## W2RuN (space group P63/mmc)
r²SCAN results
shear modulus: 154 GPa
E: 403 GPa

## trigonal Ba1 Ca1 Te2 (space group P3̄m1)
r2SCAN+rVV10 results
shear modulus: 22 GPa
E: 54 GPa